{"formula": "Ti4Ru2NiAl9", "sg": "P4mm", "xc": "optB88-vdW", "DOS near EF (about ±0.4 eV) [states/eV per atom]": 0.689}
{"formula": "germanium disulfide (GeS₂)", "sg": "I4̄2d, tetragonal", "case": "Be_Ge, 1 out of 10", "xc": "HSE06", "calculated maximum gap around the Fermi energy [eV]": 2.297, "calculated energy gap between occupied and unoccupied states [eV]": 1.079, "total magnetic moment per cell [Bohr magnetons]": 2, "maximum local spin moment [Bohr magnetons]": 0.299, "experiment": "undoped GeS2 (amorphous): optical gap = 3.07 eV (298 K, Tauc gap)"}
{"formula": "PrZnSbO", "sg": "P4/nmm", "case": "(101) surface, 3.7 Å film", "xc": "HSE06", "total magnetic moment per atom [μ_B/atom]": 0.50}
{"formula": "CaMg5Se6", "sg": "P31m", "xc": "MS1", "remark": "doubtful: the cell and its end members may not have kept one structure", "ΔH_mix relative to MgSe (P63mc) and CaSe (P63mc) [meV/atom]": 31.22}